We ran r2SCAN with semicore states on an O atom (bonded to 3 In at 2.02 to 2.13 Å) in amorphous In-Zn oxide (In:Zn = 5:1) (defect-free, quenched sample 2) (remark: such values missed their lab check; a learned potential made the glass) and found that its ¹⁷O quadrupolar coupling constant C_Q is 4.35 MHz.
We ran ωB97M-V//ωB97X-D3(BJ) on the gas-phase reaction Ru(cyclo[CHCHCHCHN])(EtCp) + SiH(NH2)3 → RuH(cyclo[CHCHCHCHN]) + Si(NH2)3(cyclo[C(CH2CH3)CHCHCHCH]) (second reactant: a molecular model of a hydride on nitride; surface modeled: silicon nitride) (remark: another of the model's groups binds in the highest saddle, which may lie too low) and found that its Eckart-barrier tunneling enhancement factor at the highest saddle point at 100 °C is 1, its Eckart-barrier tunneling enhancement factor at the highest saddle point at 200 °C is 1, its Eckart-barrier tunneling enhancement factor at the highest saddle point at 300 °C is 1 and its Eckart-barrier tunneling enhancement factor at the highest saddle point at 400 °C is 1.
When an O atom (neighbours Zn at 1.94 Å (which has 4 O), Zn at 1.98 Å (4 O), Zn at 2.01 Å (4 O), In at 2.28 Å (6 O)) in amorphous In-Ga-Zn oxide (In:Ga:Zn = 5:1:3) (defect-free, quenched sample 2, rearranged to a lower form, 1 eV broadening, energy scale calibrated to ZnO's measured peak) is calculated with r2SCAN with half a core hole (remark: not checked against measurements; a learned potential made the glass), the absolute height of the 1st of 3 peaks in the oxygen K-edge absorption spectrum is 0.93 Mb, the O K-edge absorption cross section at the 2nd of 3 peaks is 1.14 Mb and the O K-edge NEXAFS cross section at the 3rd of 3 maxima is 0.67 Mb.
We ran optB88-vdW//rev-vdW-DF2 on the reaction Rh(acac)(cod)* → Rh(CH3C(O)CHC(CH2)O)(cod)* + H* on Rh(111) precovered with 0.6 acac per nm² (1.57 nm² cell, acac: acetylacetonate, cod: 1,5-cyclooctadiene) (remark: the same calculation in rev-vdW-DF2 missed its lab check on clean surfaces' barriers) and found that its activation barrier relative to the adsorbed reactant is 0.55 eV and its ETS(covered) − ETS(clean), both relative to the gas phase is -0.01 eV.
When *CH2CHCHC → *CHCHCHC + *H over W(110) is calculated with r2SCAN+rVV10//rev-vdW-DF2 (remark: the same calculation in rev-vdW-DF2 missed its lab check), the activation barrier relative to the adsorbed reactant is 0.26 eV.
When the reaction cyclo[CH2CH2CHCHCH]* → CpH* + H* on Ir(211) is calculated with rev-vdW-DF2 (remark: this method missed its lab check), the activation barrier relative to the adsorbed reactant is 0.13 eV.
When an oxygen interstitial defect (O_i) in zirconium (P6_3/mmc) (lowest-energy site, O coordinated by 6 Zr, relative to gas-phase O2) is calculated with r2SCAN+rVV10 on rescaled r2SCAN geometries (remark: the same calculation in r2SCAN missed its lab check on heats of solution), the dissolution energy neglecting zero-point vibrations is -6.17 eV and the ΔE_sol (with r2SCAN ZPE correction) is -6.15 eV.
When a hafnium-site vacancy (V_Hf) in ordered Hf0.5Zr0.5O2 (Pc) (polar orthorhombic phase, Hf and Zr in alternate (001) planes, charge -1, spin 1/2, about C1 symmetry, nucleus: Zr with 7 O at 2.07 to 2.42 Å, 3.26 Å from the atom with the most spin) is calculated with PBEsol on HSE06 geometries (remark: the state is in doubt), the CQ(⁹¹Zr) is -53.9 MHz and the Voronoi atomic spin population ρ is -0.003 electrons.